Computed values

Crystal  Case  Theory  Remark  Result
an isolated pair of neutral In and Hg atoms  lowest electronic state found, positive if the Hg end is positive  scalar-relativistic r2SCAN  -  electric dipole moment μ(r = 2.6 Å) 0.22 D; electric dipole moment μ(r = 2.8 Å) 0.22 D
gaseous Nb(OH)5  -  PBE0-D3(BJ)  -  molecular dipole moment 1.40 D; HOMO energy level -8.68 eV; computed E_LUMO − E_HOMO 7.06 eV; E_ZPVE 175.0 kJ/mol; standard molar entropy S°_m(298 K) 400 J/(mol K); calculated harmonic wavenumber of the strongest IR absorption band 710 cm-1
gaseous BH  -  PBE0-D3(BJ)  -  molecular dipole moment 1.41 D; HOMO energy level -6.81 eV; computed E_LUMO − E_HOMO 4.51 eV; E_ZPVE 14.1 kJ/mol; standard molar entropy S°_m(298 K) 172 J/(mol K); calculated harmonic wavenumber of the strongest IR absorption band 2352 cm-1
gaseous BH2OC(CF3)(CHC(CF3)(O))  -  PBE0-D3(BJ)  -  molecular dipole moment 2.40 D; HOMO energy level -8.14 eV; computed frontier orbital energy gap 4.54 eV; zero-point energy, E_ZPE 240.4 kJ/mol; S° at 298 K 459 J/(mol K)
gaseous Ti(C12H20N)(C7H7) (C12H20N has SMILES CC(C)(C)c1ccc(C(C)(C)C)[n-]1, C7H7 has SMILES C1=CC=C[CH-]C=C1)  from the crystal with space group P21/c, 4 formula units per primitive cell, hypothetical packing copied from the Zr analogue  rev-vdW-DF2  -  μ 2.05 D; average Ti–N bond length 2.226 Å; average Ti–C bond length 2.259 Å
gaseous Al(OSi(CH3)(OSiH3)2)(CH3)2  -  ωB97X-D3(BJ)  -  μ 1.23 D
gaseous Ge(tBu)Cl3  name: (tert-butyl)trichlorogermane  ωB97M-V without VV10//ωB97X-D3(BJ)  -  dipole moment μ 3.23 D
gaseous ZrCl4(PMe3)  name: tetrachloro(trimethylphosphine)zirconium  ωB97M-V without VV10//ωB97X-D3(BJ)  -  dipole moment μ 6.35 D
gaseous MnBr2  -  PBE0-D3(BJ)  -  molecular dipole moment 0.00 D; HOMO energy level -8.10 eV; computed E_LUMO − E_HOMO 5.17 eV; E_ZPVE 4.3 kJ/mol; standard molar entropy S°_m(298 K) 312 J/(mol K); calculated harmonic wavenumber of the strongest IR absorption band 393 cm-1
gaseous Se(NMe2)2  -  PBE0-D3(BJ)  -  molecular dipole moment 1.86 D; HOMO energy level -6.14 eV; computed E_LUMO − E_HOMO 5.87 eV; E_ZPVE 432.1 kJ/mol; standard molar entropy S°_m(298 K) 402 J/(mol K); calculated harmonic wavenumber of the strongest IR absorption band 3046 cm-1
gaseous TiC14H27N3, the monomer of Ti2(C10H15N)2(NMe2)4 (C10H15N has SMILES [N-2]C12CC3CC(CC(C3)C1)C2)  from the crystal with space group P21/c, 2 formula units per primitive cell  rev-vdW-DF2  -  μ 2.17 D
gaseous LaH(NHMe)2  name: hydridobis(methylamido)lanthanum  ωB97M-V without VV10//ωB97X-D3(BJ)  -  dipole moment μ 2.84 D
gaseous ZrCp2I2  -  PBE0-D3(BJ)  -  molecular dipole moment 5.31 D; HOMO energy level -6.61 eV; computed E_LUMO − E_HOMO 4.30 eV; E_ZPVE 450.6 kJ/mol; standard molar entropy S°_m(298 K) 499 J/(mol K); calculated harmonic wavenumber of the strongest IR absorption band 833 cm-1
gaseous GaBr3(PMe3)  -  PBE0-D3(BJ)  -  molecular dipole moment 8.07 D; HOMO energy level -7.65 eV; computed E_LUMO − E_HOMO 6.73 eV; E_ZPVE 308.1 kJ/mol; standard molar entropy S°_m(298 K) 509 J/(mol K); calculated harmonic wavenumber of the strongest IR absorption band 983 cm-1
gaseous Rh(SiH3)(CO)  name: carbonyl(silyl)rhodium  ωB97M-V without VV10//ωB97X-D3(BJ)  -  dipole moment μ 3.27 D
an isolated pair of neutral Ru and Cs atoms  lowest electronic state found, positive if the Cs end is positive  scalar-relativistic r2SCAN  -  electric dipole moment μ(r = 0.8 Å) 1.42 D; electric dipole moment μ(r = 0.9 Å) -2.44 D; electric dipole moment μ(r = 1 Å) 1.70 D; electric dipole moment μ(r = 1.1 Å) 1.26 D; electric dipole moment μ(r = 1.2 Å) 0.48 D; electric dipole moment μ(r = 1.3 Å) -0.12 D
gaseous GaH2(OSiMe3)  -  PBE0-D3(BJ)  -  molecular dipole moment 0.83 D; HOMO energy level -7.80 eV; computed E_LUMO − E_HOMO 6.49 eV; E_ZPVE 337.5 kJ/mol; standard molar entropy S°_m(298 K) 430 J/(mol K); calculated harmonic wavenumber of the strongest IR absorption band 993 cm-1
gaseous Te(CF3)2  name: bis(trifluoromethyl)tellurium  ωB97M-V without VV10//ωB97X-D3(BJ)  -  dipole moment μ 1.82 D
gaseous SiF2I2  -  PBE0-D3(BJ)  -  molecular dipole moment 1.19 D; HOMO energy level -8.10 eV; computed frontier orbital energy gap 6.43 eV; zero-point energy, E_ZPE 21.5 kJ/mol; S° at 298 K 363 J/(mol K)
gaseous InH2Br  -  PBE0-D3(BJ)  -  molecular dipole moment 2.64 D; HOMO energy level -7.82 eV; computed E_LUMO − E_HOMO 5.78 eV; E_ZPVE 32.7 kJ/mol; standard molar entropy S°_m(298 K) 288 J/(mol K); calculated harmonic wavenumber of the strongest IR absorption band 1872 cm-1
isolated neutral He–Se atom pair  lowest electronic state found, positive if the Se end is positive  scalar-relativistic r2SCAN  -  electric dipole moment μ(r = 0.3 Å) -0.51 D; electric dipole moment μ(r = 0.35 Å) -0.65 D; electric dipole moment μ(r = 0.4 Å) -0.82 D; electric dipole moment μ(r = 0.45 Å) -1.01 D; electric dipole moment μ(r = 0.5 Å) -1.17 D; electric dipole moment μ(r = 0.6 Å) -1.32 D
gaseous MoH(SiH3)I4  -  ωB97X-D3(BJ)  a species has a lower, rearranged form  μ 1.15 D
isolated neutral Xe–Au atom pair  lowest electronic state found, positive if the Au end is positive  scalar-relativistic r2SCAN  -  electric dipole moment μ(r = 2.6 Å) -2.44 D; electric dipole moment μ(r = 2.8 Å) -2.08 D
isolated neutral V–Kr atom pair  lowest electronic state found, positive if the Kr end is positive  scalar-relativistic r2SCAN  -  electric dipole moment μ(r = 1.2 Å) -0.33 D; electric dipole moment μ(r = 1.3 Å) -0.40 D; electric dipole moment μ(r = 1.4 Å) -0.46 D; electric dipole moment μ(r = 1.5 Å) -0.21 D; electric dipole moment μ(r = 1.6 Å) 0.11 D; electric dipole moment μ(r = 1.8 Å) 0.83 D
gaseous Ti(SiH2I)I3  -  ωB97X-D3(BJ)  -  μ 1.37 D
gaseous Mo(CO)2(N2)  name: dicarbonyl(dinitrogen)molybdenum  ωB97M-V without VV10//ωB97X-D3(BJ)  -  dipole moment μ 5.90 D
an isolated pair of neutral Li and Rh atoms  lowest electronic state found, positive if the Rh end is positive  scalar-relativistic r2SCAN  -  electric dipole moment μ(r = 0.8 Å) 2.61 D; electric dipole moment μ(r = 0.9 Å) 2.25 D; electric dipole moment μ(r = 1 Å) 1.76 D; electric dipole moment μ(r = 1.1 Å) 1.20 D; electric dipole moment μ(r = 1.2 Å) 0.63 D; electric dipole moment μ(r = 1.3 Å) 0.07 D
gaseous Nb((CH3)3CN)(N(CH3)2)2(HCOO)  -  ωB97X-D3(BJ)  -  μ 0.85 D
gaseous IrBr  -  PBE0-D3(BJ)  spin-orbit coupling is treated only roughly  molecular dipole moment 2.64 D; HOMO energy level -6.71 eV; computed E_LUMO − E_HOMO 3.23 eV; E_ZPVE 1.7 kJ/mol; standard molar entropy S°_m(298 K) 267 J/(mol K); calculated harmonic wavenumber of the strongest IR absorption band 278 cm-1
gaseous Mg(SiMe3)Cl  -  PBE0-D3(BJ)  -  molecular dipole moment 3.13 D; HOMO energy level -6.64 eV; computed E_LUMO − E_HOMO 5.67 eV; E_ZPVE 295.3 kJ/mol; standard molar entropy S°_m(298 K) 415 J/(mol K); calculated harmonic wavenumber of the strongest IR absorption band 857 cm-1
gaseous Al(tBu)3  name: tris(tert-butyl)aluminium  ωB97M-V without VV10//ωB97X-D3(BJ)  -  dipole moment μ 0.14 D
isolated neutral Mg–Tc atom pair  lowest electronic state found, positive if the Tc end is positive  scalar-relativistic r2SCAN  -  electric dipole moment μ(r = 1.8 Å) 0.22 D; electric dipole moment μ(r = 2 Å) -0.08 D; electric dipole moment μ(r = 2.2 Å) -0.34 D; electric dipole moment μ(r = 2.4 Å) 0.17 D